Calculated properties

- tetragonal Sr2HfSnO6 (100) surface in I4/m, no. 87, 8.7-Å-thick slab: DFT (PBE) surface energy 1.11 J/m²
- trigonal GeMg2Se3 (11-20) surface in P-3m1, no. 164, 5.9-Å-thick slab: DFT (PBE) surface energy 0.68 J/m²
- wurtzite indium(III) nitride (10-10) surface in P63mc, no. 186, 9.3-Å-thick slab: PBEsol+D3 surface energy 1.55 J/m²
- trigonal ordered W0.5Mo0.5N (11-20) surface in P3m1, no. 156, 8.7-Å-thick slab: DFT (PBEsol) surface energy 1.53 J/m²
- orthorhombic MoMn (010) surface in Cmmm, no. 65, 16.9-Å-thick slab: PET-OMat-S (machine-learned potential) surface energy 2.56 J/m²
- orthorhombic Zn3O2S (100) surface in Imm2, no. 44, 3.5-Å-thick slab: DFT (PBE) surface energy 0.38 J/m²
- D019 Ni3Sn (0001) surface, 6.3-Å-thick slab: DFT (PBEsol) surface energy 1.68 J/m²
- TaNb2C3 in I4/mmm, (001) surface, 20.2 Å film: PET-OMat-S (machine-learned potential) surface energy 1.22 J/m²
- zinc-blende ZnSe (110) surface, 10.1-Å-thick slab: DFT-LDA (remark: doubtful: it includes the strain energy of another functional's geometry) surface energy 0.51 J/m²; vs lab value: surface energy 0.6 J/m² ((110) face, fracture energy, fracture experiments)
- orthorhombic ordered Cd0.5Zn0.5O (010) surface in Pmc21, no. 26, 12.1-Å-thick slab: DFT (PBE) surface energy 0.74 J/m²
- tetragonal RuIn3 (001) surface in P42/mnm, no. 136, 3.7-Å-thick slab: DFT (PBE) surface energy 1.12 J/m²
- SrBi2O6 in P-31m, (11-20) surface, 8.4 Å film: PET-OMat-S (machine-learned potential) surface energy 0.93 J/m²